Simulation summary

ordered BiSeI0.5Cl0.5 [#31]
functional: DFT-LDA
remark: doubtful: it includes the strain energy of another functional's geometry
ΔHf: -0.63 eV atom⁻¹

HfZrCN [#160]
functional: GGA-PBE
ΔHf: -1.42 eV atom⁻¹

Ge2BiInS5 [#156]
functional: r2SCAN+rVV10+SOC
ΔHf: -0.41 eV atom⁻¹

Sc2YGaN4 [Pmmm]
functional: GGA-PBEsol
ΔHf: -1.48 eV atom⁻¹

WSnTe4 [#187]
functional: vdW-DF-cx
ΔHf: 0.04 eV atom⁻¹

D022 Mn3Ga [I4/mmm]
functional: r²SCAN
remark: doubtful: it includes the strain energy of another functional's geometry
ΔHf: -0.15 eV atom⁻¹

Na5Mn2Ni5O12 [#5]
functional: PBE+U
ΔHf: -1.55 eV atom⁻¹

In5ScN6 [#157]
functional: PET-MAD-S 1.6 (machine-learned potential)
ΔHf: -0.41 eV atom⁻¹

CsScOS [Pmm2]
functional: MACE-MPA-0 (machine-learned potential)
ΔHf: -2.02 eV atom⁻¹

YN [#194], NiAs-type starting geometry
functional: PET-MAD-S 1.6 (machine-learned potential)
ΔHf: -1.64 eV atom⁻¹
observed: YN (fcc, Fm-3m): formation enthalpy = -71.5 kcal/mol (298 K)

Au3Ag3Sn2 [#187]
functional: GGA-PBEsol
ΔHf: -0.08 eV atom⁻¹

Cu2In3Sn [#38]
functional: r²SCAN
ΔHf: 0.09 eV atom⁻¹

AuBiF4 [#65]
functional: r2SCAN+D3(BJ)
ΔHf: -1.67 eV atom⁻¹

CdSnBr6 [R3]
functional: PET-OMAD-S+D3(BJ) (machine-learned potential)
ΔHf: -0.99 eV atom⁻¹

SrPbZrSnO6 [Pm]
functional: SevenNet-l3i5 (machine-learned potential)
ΔHf: -2.30 eV atom⁻¹

BiSb [#194]
functional: PBE+D4
ΔHf: 0.08 eV atom⁻¹

GeZrO4 [R-3m]
functional: rSCAN
ΔHf: -2.42 eV atom⁻¹

Y2Se3 [#166]
functional: r2SCAN+rVV10
remark: doubtful: it includes the strain energy of another functional's geometry
ΔHf: -2.12 eV atom⁻¹

InNa2AgO2 [#107]
functional: GGA-PBEsol
ΔHf: -0.81 eV atom⁻¹

TiTaNb2Rh4 [#38]
functional: PET-OMat-S (machine-learned potential)
ΔHf: -0.52 eV atom⁻¹

MnFeRh2 [#123]
functional: GGA-PBEsol
ΔHf: -0.06 eV atom⁻¹

Cr4MoCAs4 [#156]
functional: GGA-PBEsol
ΔHf: -0.05 eV atom⁻¹

RbInCu2O4 [#38]
functional: GGA-PBEsol
ΔHf: -0.72 eV atom⁻¹

ordered KCaCl2.5Br0.5 [#65]
functional: PET-MAD-S 1.6+D3(BJ) (machine-learned potential)
ΔHf: -2.55 eV atom⁻¹